Computed values

crystal	method	remark	result
Pnma Co2Si(001) on Fm-3m CaO(100)	r2SCAN+rVV10	this method failed a lab check: work of separation	work of interfacial separation 0.945 J/m²
film of Nb$_2$Se$_3$(10-1) [P2$_1$/m] on Ta$_2$Se$_3$(10-1) [P2$_1$/m]	r2SCAN+rVV10	-	work of interfacial separation 0.667 J/m²; shortest film–substrate distance 2.97 angstrom; Φ(Nb$_2$Se$_3$) − Φ(Ta$_2$Se$_3$) 0.250 eV
Pm-3m MgAu(110) on Pm-3m MgPd(110)	r2SCAN+rVV10	-	work of interfacial separation 2.40 J/m²; shortest film–substrate distance 2.75 angstrom; Φ(MgAu) − Φ(MgPd) 0.0242 eV
film of SnO(001) [P4/nmm] on BaSe(100) [Fm-3m]	r2SCAN+rVV10	-	work of interfacial separation 0.294 J/m²; shortest film–substrate distance 3.71 angstrom; interfacial dipole shift 0.290 eV
film of Pt$_2$Ge(10-10) [P-62m] on ScVO$_4$(101) [I4$_1$/amd]	r2SCAN+rVV10	this method failed a lab check: work of separation	work of interfacial separation 0.810 J/m²
P63/mcm Zr5Ge3(10-10) on Pnma CaZrO3(100)	r2SCAN+rVV10	this method failed a lab check: work of separation	work of interfacial separation 2.35 J/m²
film of LaB$_6$(111) [Pm-3m] on TeO$_3$(0001) [R-3c], lattice match 2	r2SCAN+rVV10	this method failed a lab check: work of separation	work of interfacial separation 5.52 J/m²
film of NbN(10-10) [P-6m2] on KNbO$_3$(010) [Amm2], lattice match 3	r2SCAN+rVV10	this method failed a lab check: work of separation	work of interfacial separation 0.790 J/m²
film of Nb$_3$Pt(110) [Pm-3n] on TiO$_2$(101) [I4$_1$/amd]	r2SCAN+rVV10	this method failed a lab check: work of separation	work of interfacial separation 2.32 J/m²
F-43m ZnS(110) on P-1 Mg2V2O7(001)	r2SCAN+rVV10	-	work of interfacial separation 0.601 J/m²; shortest film–substrate distance 2.05 angstrom; interfacial dipole shift 0.972 eV
film of Na(110) [Im-3m] on YSi$_2$(11-20) [P6/mmm]	r2SCAN+rVV10	-	work of interfacial separation 0.842 J/m²; shortest film–substrate distance 2.87 angstrom; Φ(Na) − Φ(YSi$_2$) -0.883 eV
film of CaF$_2$(110) [Fm-3m] on SiC(110) [F-43m]	r2SCAN+rVV10	-	work of interfacial separation 1.17 J/m²; shortest film–substrate distance 1.70 angstrom; interfacial dipole shift -3.17 eV